{"compound": "Ir (iridium)", "space_group": "#225", "system": "N_i center, at 1 bar N2, assuming no compound formation", "method": "RPBE on rescaled r2SCAN geometries", "remark": "the same calculation in r2SCAN missed its lab check on heats of solution", "log10 of the solubility in N atoms per host atom (100 °C)": -47.3, "log10 of the solubility in N atoms per host atom (400 °C)": -28.3, "log10 of the solubility in N atoms per host atom (800 °C)": -19.4}
{"compound": "amorphous multicomponent oxide with In, Ga and Zn cations in a mole ratio of 3:1:2", "system": "Ga atom (bonded to 5 O; to 4 O without the defect; 3.56 Å from the defect) at interstitial H (charge -1; as H on metal; nearest metals Zn at 1.8 Å, In at 1.9 Å, Zn at 2.5 Å, In at 2.7 Å and Ga at 3.3 Å)", "method": "HSE06 on r2SCAN geometries", "remark": "such values missed their lab check; a learned potential made the glass; usually not the lowest form at this charge; includes a lasting rearrangement of the glass", "quadrupole coupling C_Q of ⁷¹Ga [MHz]": 15.4}
{"compound": "Co ad-cluster of 6 atoms on Ru(0001)", "system": "most stable structure located, not reacted with the substrate", "method": "r2SCAN+rVV10", "remark": "this method missed its lab check", "binding energy per atom against isolated adatoms (positive if bound) [eV]": 0.44, "energy to detach one atom as an isolated adatom [eV]": 0.69, "binding energy per atom against free atoms (positive if bound) [eV]": 4.46, "energy to split into adsorbed clusters of 4 and 2 atoms [eV]": 1.14, "energy to split into adsorbed clusters of 3 and 3 atoms [eV]": 1.07}
{"compound": "alpha-Al2O3", "space_group": "R-3c", "system": "interstitial Fe, charge +1, spin 3/2, about Ci symmetry, nucleus: Al with 6 O at 1.83 to 2.03 Å, 2.82 Å from the atom with the most spin, mean of 2 alike", "method": "HSE", "remark": "the isotropic part lacks core polarization", "isotropic ²⁷Al hyperfine coupling a [MHz]": 0.24, "axial ²⁷Al hyperfine coupling b (A∥ = a + 2b) [MHz]": 0.82}
{"compound": "neutral Al atom interacting with a neutral Br atom in vacuum", "system": "lowest electronic state found, relative to the separated-atom limit", "method": "scalar-relativistic r2SCAN", "remark": "not checked against measurements", "interaction energy (0.5 Å apart) [eV]": 938.9, "interaction energy (0.6 Å apart) [eV]": 541.1, "interaction energy (0.7 Å apart) [eV]": 315.0, "interaction energy (0.8 Å apart) [eV]": 193.1, "interaction energy (0.9 Å apart) [eV]": 124.9, "interaction energy (1 Å apart) [eV]": 83.74}
{"compound": "a-InGaZnO4 (cooling rate 3 K/ps)", "system": "O atom (of those within 4 Å) whose 1s level changes most at an O vacancy holding one H (charge -1; with two electrons trapped on metals)", "method": "LAK ΔSCF on r2SCAN geometries", "remark": "not checked against measurements; a learned potential made the glass; some sites may ionize in a larger cell; some sites include a lasting rearrangement of the glass; most sites are probably less stable than at charge +1", "scatter (1σ) of the core-level O 1s binding-energy shift (over 19 sites) [eV]": 0.43}
{"compound": "PtSi", "space_group": "Pnma", "system": "off-center B on Pt's site", "method": "r²SCAN", "remark": "not checked against measurements; the crystal distorts easily, so it may depend on the cell; a host atom left its site as it relaxed", "formation energy relative to that of B's most stable site (extreme Pt-rich limit, where a native defect costs no energy) [eV]": 0.48, "formation energy relative to that of B's most stable site (extreme Si-rich limit, where a native defect costs no energy) [eV]": 0.00, "formation energy relative to that of B's most stable site (chemical potentials midway between their two extremes) [eV]": 0.00}
{"compound": "the asymmetric 48.2° grain boundary (5 -7 1)/(-1 -1 1) (Σ15) in CsCl-type NiAl", "method": "GGA-PBEsol", "remark": "not checked against measurements", "grain boundary energy [J/m²]": 1.21}